compound & symmetry & system & method & remark & surface formation energy [J m-2] \\
\hline
La2NSeF & #12 & (110) facet, 15.1 Å film & DFT (PBEsol) & - & 0.88 \\
Ba4Sr4Ca5 & #87 & (100) facet, 14.8 Å film & PET-OMAD-S (machine-learned potential) & - & 0.31 \\
ZrCoSi & #62 & (100) facet, 12.8 Å film & r2SCAN meta-GGA & - & 2.42 \\
Sc3Mo4 & #139 & (001) facet, 12.6 Å film & HISS & doubtful: it includes the strain energy of another functional's geometry & 0.86 \\
Sr2AlGeP & #11 & (010) facet, 12.7 Å film & r2SCAN meta-GGA & - & 0.91 \\
VWAl & #156 & (11-20) facet, 4.3 Å film & r2SCAN meta-GGA & - & 2.66 \\
PdAl3 & Pnma & (100) surface, 10.1 Å film & HSE06 hybrid DFT & doubtful: it includes the strain energy of another functional's geometry & 1.42 \\
SrSc2In3 & P4/mmm & (101) surface, 13.8 Å film & DFT (PBEsol) & - & 1.04 \\